Relaxed structures from a DFT study of Sn on Ga's site at the As core of the 90° Shockley partial in GaAs (F-43m)

They can include metastable forms and reference structures, such as a clean host or a free molecule. Learned potentials proposed many of the starting structures, and made any amorphous part.

The defect in the dipole's cell (As288Ga287Sn, charge +1), relaxed in r2SCAN:
576
Lattice="19.6274 -19.6999 0.0151 21.968 19.6999 -0.0305 0 0 16.0337" pbc="T T T"
Ga 22.716 -15.987 0.009
As 22.617 -13.534 0.007
Ga 17.979 -12.724 0.007
As 10.972 -10.279 0.013
As 17.958 -10.263 0.007
As 24.876 -10.23 0.004
Ga 20.278 -9.441 0.007
As 20.317 -6.983 0.01
As 27.203 -6.984 0.007
Ga 15.697 -6.157 0.003
Ga 22.634 -6.156 0.009
Ga 29.51 -6.202 0.019
Ga 8.602 -6.131 0.013
As 29.576 -3.753 0.033
As 36.263 -3.825 -0.007
As 8.514 -3.666 0.016
As 15.821 -3.697 0.002
As 22.747 -3.698 0.013
Ga 3.823 -2.871 0.007
Ga 18.182 -2.882 0.009
Ga 25.063 -2.864 0.011
As 18.509 -0.435 0.008
As 25.32 -0.41 0.01
Ga 1.132 0.421 0.007
Ga 20.833 0.421 -0.003
Ga 27.632 0.44 -0.001
As 35.415 2.769 -0.011
As 21.125 2.867 0.003
As 28.084 2.868 0.012
As 14.344 2.999 -0.001
Ga 16.637 3.748 0.001
Ga 23.456 3.708 0.007
As 30.56 6.127 0.032
As 16.707 6.179 0.006
As 23.573 6.163 0.001
Ga 32.918 6.923 -0.01
Ga 19.003 6.986 -0.002
Ga 25.901 6.983 0.007
As 12.132 9.421 -0.013
As 19.027 9.43 -0.002
As 25.943 9.443 -0.004
Ga 14.435 10.204 0.021
Ga 21.324 10.26 -0.009
Ga 28.27 10.26 0.005
As 21.291 12.713 -0.018
As 28.25 12.727 -0.012
Ga 16.702 13.446 -0.01
Ga 23.591 13.54 -0.019
Ga 18.872 16.783 -0.027
Ga 31.891 -3.03 0.145
As 3.482 -0.416 0.061
Ga 7.899 0.428 0.069
Ga 30.48 3.652 0.089
As 14.414 12.635 0.053
Ga 13.892 0.616 0.251
As 32.378 -0.641 0.514
Ga 11.618 0.619 1.338
As 34.76 -0.592 1.794
Ga 12.176 -6.073 1.946
As 12.236 -3.583 1.863
As 10.957 2.937 1.906
As 16.971 -16.83 1.996
Ga 19.271 -15.989 2.006
As 19.16 -13.537 2.007
As 26.04 -13.495 1.992
Ga 14.455 -12.765 2.01
Ga 21.463 -12.713 2.008
As 14.458 -10.279 2.006
As 21.433 -10.259 2.009
As 28.308 -10.247 1.995
Ga 30.62 -9.494 2.004
Ga 9.814 -9.41 2.023
Ga 16.792 -9.447 2.014
Ga 23.735 -9.429 2.011
As 30.618 -7.07 2.01
As 16.835 -6.977 2.021
As 23.766 -6.979 2.012
As 9.829 -6.913 2.012
Ga 19.171 -6.163 2.018
Ga 26.073 -6.17 2.008
As 5.034 -3.672 2.02
As 19.294 -3.702 2.027
As 26.161 -3.716 2.008
Ga 35.144 -2.996 1.989
Ga 21.63 -2.867 2.019
Ga 28.465 -2.921 2.018
Ga 14.671 -2.831 1.987
As 28.719 -0.465 1.963
As 21.897 -0.414 2.026
Ga 17.476 0.419 2.031
Ga 24.224 0.439 2.014
Ga 39.307 0.421 1.96
As 4.234 2.878 1.998
As 17.704 2.868 2.008
As 24.593 2.88 2.017
Ga 34.135 3.54 1.987
Ga 20.012 3.697 2.011
Ga 26.96 3.696 2.034
Ga 6.484 3.769 1.964
Ga 13.205 3.825 1.98
As 34.087 6.048 1.986
As 20.123 6.149 2.004
As 13.263 6.241 2.006
As 27.063 6.159 2.016
Ga 8.698 7.024 1.953
Ga 15.574 6.98 2.01
Ga 22.431 6.986 2.006
Ga 29.414 6.956 2.046
As 15.584 9.411 2.019
As 22.473 9.443 1.998
As 29.453 9.439 2.013
Ga 17.879 10.228 2.005
Ga 24.786 10.272 2
As 17.849 12.67 2.001
As 24.767 12.732 1.99
Ga 20.13 13.516 1.989
Ga 27.083 13.564 1.995
As 20.032 15.968 1.976
Ga 22.306 16.81 1.974
As 22.002 19.268 1.975
Ga 32.907 -6.283 2.093
Ga 7.352 -2.808 2.058
As 15.171 -0.41 2.07
Ga 4.648 0.435 2.057
As 31.677 2.743 2.079
As 32.885 -3.854 2.185
As 7.035 -0.351 2.2
Ga 31.023 0.337 2.311
As 11.755 -0.372 3.671
Ga 35.785 0.405 3.844
Ga 11.173 -2.773 3.919
As 38.158 -0.436 3.923
Ga 27.643 0.398 3.95
Ga 9.85 3.818 3.938
As 20.432 -16.823 4.012
Ga 22.719 -15.985 4.015
As 15.672 -13.549 4.009
As 22.611 -13.538 4.013
Ga 17.991 -12.721 4.011
Ga 24.9 -12.711 4.01
As 10.978 -10.277 4.02
As 17.968 -10.263 4.014
As 24.863 -10.268 4.013
Ga 27.159 -9.468 4.004
Ga 13.3 -9.406 4.003
Ga 20.285 -9.442 4.014
As 20.326 -6.985 4.016
As 27.161 -7.037 4.012
As 13.322 -6.913 3.985
Ga 29.472 -6.323 4.011
Ga 22.64 -6.154 4.016
Ga 15.678 -6.125 4.023
Ga 8.675 -6.024 4.023
As 29.467 -3.911 4
As 36.262 -3.775 4.008
As 15.771 -3.654 4.037
As 22.758 -3.699 4.017
As 8.699 -3.51 4.027
Ga 3.801 -2.881 4.013
Ga 18.152 -2.862 4.029
Ga 25.074 -2.872 4.013
As 3.468 -0.424 4.016
As 25.331 -0.419 4.006
Ga 1.144 0.428 3.993
As 28.131 2.828 4.03
As 35.42 2.842 3.978
As 14.28 2.881 3.969
As 21.129 2.869 4.018
As 7.568 2.997 3.99
Ga 16.579 3.686 4.008
Ga 23.46 3.712 4.018
Ga 37.748 3.692 3.967
As 16.68 6.134 4.011
As 9.841 6.244 3.951
As 23.581 6.171 4.011
Ga 32.932 6.926 3.998
Ga 12.135 7.027 4.009
Ga 18.982 6.956 4.008
Ga 25.91 6.999 4.013
As 19.018 9.404 4.003
As 12.13 9.451 4.012
As 25.964 9.466 4.003
Ga 14.444 10.196 4.027
Ga 21.313 10.247 4.001
Ga 28.295 10.303 4.007
As 21.285 12.701 3.992
As 28.307 12.786 3.994
Ga 16.703 13.478 4.004
Ga 23.583 13.531 3.99
As 23.476 15.986 3.981
Ga 18.878 16.811 3.97
As 18.477 -0.414 4.086
Ga 14.054 0.417 4.064
Ga 20.823 0.423 4.055
Ga 30.567 3.584 4.094
As 30.587 6.081 4.053
As 14.434 12.622 4.054
Ga 31.689 -3.045 4.186
Ga 8.056 0.615 4.263
As 31.17 -0.64 4.677
Ga 10.32 0.614 5.352
As 28.895 -0.609 5.788
As 34.845 -0.48 5.874
Ga 39.293 0.422 5.935
As 10.937 2.935 5.919
As 16.959 -16.828 6.011
Ga 19.266 -15.994 6.017
As 19.156 -13.54 6.02
As 26.039 -13.494 6.028
Ga 14.502 -12.714 6.014
Ga 21.461 -12.718 6.021
As 21.43 -10.263 6.021
As 14.482 -10.243 6.005
As 28.309 -10.248 6.009
Ga 30.613 -9.47 6.034
Ga 9.816 -9.41 6.024
Ga 16.812 -9.431 6.017
Ga 23.732 -9.436 6.016
As 16.854 -6.969 6.014
As 23.761 -6.987 6.021
As 30.61 -7.042 6.039
As 9.83 -6.915 6.025
Ga 19.188 -6.156 6.02
Ga 26.068 -6.191 6.02
Ga 12.174 -6.071 6.009
As 5.012 -3.695 6.01
As 19.314 -3.699 6.02
As 26.142 -3.745 6.022
As 12.226 -3.578 6.006
Ga 28.448 -3.012 5.993
Ga 21.654 -2.866 6.026
Ga 35.102 -2.946 5.986
Ga 7.323 -2.83 6.013
As 21.97 -0.418 6.036
Ga 4.493 0.439 6.04
Ga 24.3 0.437 6.031
As 4.227 2.89 6.008
As 17.681 2.861 6.02
As 24.606 2.883 6.019
Ga 13.227 3.732 5.979
Ga 19.999 3.689 6.016
Ga 26.968 3.696 6.006
Ga 34.237 3.674 6.018
Ga 6.491 3.77 6.02
As 20.116 6.143 6.013
As 34.15 6.14 6.001
As 13.251 6.175 6
As 27.068 6.16 6.013
Ga 8.702 7.018 5.972
Ga 15.556 6.956 6.014
Ga 22.425 6.98 6.01
Ga 29.416 6.966 6.028
As 15.582 9.39 6.023
As 22.469 9.437 6.005
As 29.453 9.446 6.01
Ga 17.876 10.215 6.004
Ga 24.782 10.263 6.003
As 17.856 12.657 5.993
As 24.759 12.722 5.994
Ga 20.131 13.523 5.993
Ga 27.073 13.548 5.991
As 20.032 15.979 5.977
Ga 22.309 16.822 5.982
As 22.014 19.282 5.967
Ga 32.914 -6.291 6.066
As 32.887 -3.862 6.117
Ga 14.636 -2.8 6.064
As 6.786 -0.41 6.097
Ga 17.312 0.421 6.087
As 31.908 2.807 6.107
As 14.918 -0.347 6.205
Ga 32.599 0.418 6.345
As 10.192 -0.398 7.673
Ga 10.83 -2.796 7.92
Ga 35.949 0.368 7.866
Ga 9.864 3.787 7.937
As 20.429 -16.823 8.026
Ga 22.717 -15.985 8.029
As 15.673 -13.542 8.024
As 22.618 -13.531 8.026
Ga 17.991 -12.715 8.027
Ga 24.899 -12.668 8.021
As 10.98 -10.264 8.032
As 17.967 -10.253 8.026
As 24.879 -10.227 8.022
Ga 13.312 -9.429 8.014
Ga 20.287 -9.433 8.027
Ga 27.183 -9.422 8.013
As 13.354 -6.951 7.993
As 20.329 -6.974 8.029
As 27.21 -6.977 8.025
Ga 15.703 -6.15 8.022
Ga 29.517 -6.185 8.042
Ga 8.603 -6.13 8.029
Ga 22.649 -6.148 8.029
As 36.258 -3.808 7.967
As 8.514 -3.666 8.033
As 15.827 -3.691 8.022
As 22.777 -3.688 8.031
As 29.579 -3.73 8.037
Ga 3.825 -2.869 8.025
Ga 18.189 -2.876 8.03
Ga 25.104 -2.858 8.029
As 18.519 -0.43 8.03
As 25.522 -0.416 7.968
As 38.256 -0.445 7.958
Ga 1.136 0.425 8.03
Ga 20.849 0.421 8.022
Ga 27.934 0.42 7.957
As 35.439 2.807 8.008
As 7.619 2.895 8.003
As 21.128 2.868 8.02
As 28.181 2.865 7.985
As 14.342 2.999 8.017
Ga 23.459 3.709 8.015
Ga 37.746 3.697 8
Ga 16.632 3.751 8.019
As 30.595 6.11 8.022
As 9.833 6.217 7.972
As 16.703 6.182 8.022
As 23.573 6.164 8.015
Ga 32.938 6.944 8.007
Ga 12.132 6.996 8.002
Ga 19 6.987 8.015
Ga 25.902 6.982 8.012
As 12.129 9.426 8.014
As 19.027 9.429 8.012
As 25.945 9.443 8.009
Ga 14.44 10.187 8.025
Ga 21.323 10.263 8.007
Ga 28.269 10.266 8.01
As 14.427 12.614 8.044
As 21.293 12.716 7.999
As 28.25 12.731 8.001
Ga 16.706 13.453 7.987
Ga 23.592 13.543 7.999
As 23.491 15.999 7.989
Ga 18.873 16.791 7.979
As 3.483 -0.414 8.08
Ga 7.9 0.428 8.085
Ga 30.589 3.624 8.058
Ga 31.904 -3.025 8.178
Ga 13.886 0.617 8.272
As 32.478 -0.633 8.594
Ga 11.617 0.62 9.353
As 34.756 -0.641 9.737
As 12.236 -3.58 9.881
As 10.956 2.937 9.924
As 16.971 -16.831 10.028
Ga 19.272 -15.988 10.032
As 19.161 -13.536 10.03
As 26.04 -13.493 10.011
Ga 14.461 -12.76 10.03
Ga 21.465 -12.708 10.029
As 14.464 -10.274 10.026
As 21.44 -10.254 10.028
As 28.305 -10.242 10.016
Ga 30.61 -9.48 10.03
Ga 9.817 -9.406 10.04
Ga 16.796 -9.443 10.033
Ga 23.743 -9.42 10.031
As 30.608 -7.052 10.042
As 16.842 -6.972 10.039
As 23.782 -6.969 10.032
As 9.831 -6.91 10.03
Ga 19.18 -6.158 10.035
Ga 26.09 -6.151 10.03
Ga 12.177 -6.07 9.965
As 5.033 -3.673 10.037
As 19.311 -3.696 10.043
As 26.201 -3.696 10.034
Ga 35.134 -3.06 9.983
Ga 21.654 -2.861 10.033
Ga 14.672 -2.829 10.004
As 21.976 -0.412 10.018
As 28.863 -0.447 10.039
Ga 17.475 0.423 10.046
Ga 24.344 0.426 9.981
Ga 39.296 0.419 9.984
As 4.235 2.879 10.017
As 17.704 2.872 10.024
As 24.617 2.876 10.007
Ga 34.139 3.547 10.015
Ga 20.012 3.701 10.024
Ga 26.982 3.684 10
Ga 6.484 3.771 9.982
Ga 13.203 3.825 9.997
As 34.097 6.055 10.004
As 13.263 6.241 10.024
As 20.122 6.153 10.02
As 27.074 6.152 10.007
Ga 8.697 7.028 9.973
Ga 15.573 6.981 10.028
Ga 22.431 6.987 10.018
Ga 29.418 6.968 10.019
As 15.583 9.412 10.035
As 22.472 9.444 10.014
As 29.454 9.448 10.011
Ga 17.877 10.229 10.015
Ga 24.786 10.271 10.012
As 17.847 12.67 10.003
As 24.766 12.731 10.006
Ga 20.128 13.517 10.002
Ga 27.083 13.563 10.01
As 20.026 15.969 9.986
Ga 22.301 16.812 9.988
As 21.994 19.27 9.991
Ga 32.92 -6.346 10.084
Ga 28.516 -2.897 10.052
Ga 7.351 -2.809 10.076
As 15.172 -0.408 10.085
Ga 4.648 0.435 10.077
As 31.687 2.798 10.108
As 32.905 -3.944 10.163
As 7.035 -0.351 10.216
Ga 31.16 0.39 10.362
As 11.752 -0.371 11.688
Ga 11.171 -2.772 11.936
As 38.124 -0.451 11.93
Ga 35.708 0.308 11.947
As 20.436 -16.823 12.033
Ga 22.722 -15.98 12.034
As 15.654 -13.574 12.03
As 22.617 -13.531 12.032
Ga 17.976 -12.734 12.033
Ga 24.907 -12.697 12.029
As 10.978 -10.279 12.039
As 17.963 -10.272 12.032
As 24.878 -10.249 12.031
Ga 13.298 -9.408 12.022
Ga 20.283 -9.444 12.033
Ga 27.175 -9.432 12.024
As 20.331 -6.985 12.033
As 27.196 -6.99 12.035
As 13.323 -6.914 12.003
Ga 29.503 -6.217 12.048
Ga 15.678 -6.125 12.04
Ga 22.647 -6.149 12.033
Ga 8.674 -6.025 12.04
As 36.266 -3.803 12.009
As 22.776 -3.693 12.035
As 8.698 -3.511 12.044
Ga 3.796 -2.884 12.03
Ga 18.156 -2.86 12.039
Ga 25.099 -2.861 12.035
As 3.464 -0.426 12.032
As 25.384 -0.408 12.024
Ga 1.137 0.425 12.011
Ga 20.848 0.421 12.037
Ga 27.707 0.446 11.991
As 35.384 2.771 11.999
As 14.282 2.881 11.984
As 21.138 2.869 12.023
As 28.103 2.878 12.037
As 7.568 2.996 12.007
Ga 16.581 3.691 12.024
Ga 23.472 3.706 12.016
Ga 37.714 3.66 11.997
Ga 9.851 3.818 11.955
As 16.679 6.14 12.031
As 9.84 6.243 11.969
As 23.586 6.165 12.017
As 30.564 6.15 12.046
Ga 32.93 6.923 12.014
Ga 12.133 7.028 12.025
Ga 18.982 6.961 12.024
Ga 25.916 6.991 12.013
As 19.014 9.41 12.019
As 12.129 9.451 12.028
As 25.965 9.46 12.012
Ga 14.445 10.191 12.048
Ga 21.312 10.248 12.017
Ga 28.296 10.298 12.016
As 21.28 12.702 12.009
As 28.306 12.782 12.009
Ga 16.704 13.462 12.011
Ga 23.579 13.529 12.007
As 23.47 15.985 11.997
Ga 18.872 16.802 11.983
As 29.559 -3.776 12.059
As 15.773 -3.654 12.051
As 18.494 -0.414 12.086
Ga 14.053 0.417 12.079
Ga 30.488 3.687 12.059
As 14.433 12.611 12.074
Ga 31.843 -2.993 12.157
As 32.405 -0.626 12.211
Ga 8.055 0.613 12.279
Ga 10.322 0.615 13.372
Ga 39.264 0.399 13.946
As 10.939 2.935 13.935
As 16.95 -16.845 14.028
Ga 19.257 -16.001 14.033
As 19.152 -13.546 14.037
As 26.04 -13.493 14.044
Ga 14.457 -12.763 14.031
Ga 21.458 -12.718 14.038
As 14.461 -10.279 14.021
As 21.432 -10.262 14.038
As 28.309 -10.245 14.025
Ga 16.794 -9.452 14.032
Ga 30.611 -9.465 14.044
Ga 9.814 -9.412 14.042
Ga 23.735 -9.427 14.032
As 16.844 -6.985 14.029
As 23.77 -6.976 14.039
As 9.829 -6.917 14.042
Ga 19.178 -6.166 14.033
Ga 26.078 -6.163 14.039
Ga 12.173 -6.073 14.025
As 5.01 -3.7 14.026
As 19.306 -3.707 14.032
As 12.227 -3.578 14.022
Ga 35.167 -2.973 14.022
Ga 21.644 -2.871 14.033
Ga 7.321 -2.833 14.029
As 34.782 -0.582 13.99
As 28.684 -0.47 14.045
As 21.948 -0.421 14.035
Ga 24.267 0.441 14.022
As 4.23 2.889 14.024
As 17.687 2.861 14.032
As 24.59 2.885 14.032
Ga 34.165 3.544 14.031
Ga 13.23 3.731 13.994
Ga 20.007 3.687 14.026
Ga 26.941 3.715 14.037
Ga 6.493 3.771 14.037
As 20.12 6.143 14.027
As 34.095 6.052 14.018
As 13.253 6.173 14.014
As 27.057 6.172 14.031
Ga 8.703 7.02 13.988
Ga 15.556 6.962 14.036
Ga 22.432 6.975 14.023
As 22.47 9.433 14.02
As 29.447 9.455 14.031
Ga 17.874 10.218 14.024
Ga 24.784 10.257 14.017
As 17.847 12.659 14.016
As 24.758 12.717 14.009
Ga 20.125 13.521 14.011
Ga 27.073 13.541 14.008
As 20.024 15.974 13.995
Ga 22.3 16.819 14
As 21.999 19.279 13.983
As 30.615 -7.038 14.053
Ga 32.917 -6.29 14.091
As 32.925 -3.876 14.14
As 26.172 -3.711 14.05
Ga 28.485 -2.931 14.059
Ga 14.636 -2.801 14.077
As 6.787 -0.412 14.114
Ga 4.492 0.438 14.055
Ga 17.321 0.42 14.09
As 31.681 2.892 14.097
Ga 29.401 6.98 14.052
As 15.578 9.398 14.051
As 14.923 -0.347 14.216
Sn 31.217 0.287 14.299
As 10.192 -0.399 15.693
Ga 10.831 -2.798 15.936
Ga 35.925 0.33 15.925
As 20.43 -16.827 16.037
As 15.658 -13.557 16.037
Ga 24.897 -12.67 16.036
Ga 13.303 -9.441 16.028
Ga 27.179 -9.427 16.029
As 13.349 -6.961 16.008
As 38.25 -0.459 15.984
As 7.62 2.894 16.019
Ga 37.72 3.683 16.005
Ga 9.866 3.786 15.953
As 9.835 6.216 15.986
Ga 12.134 6.992 16.014
As 23.49 15.996 16.003
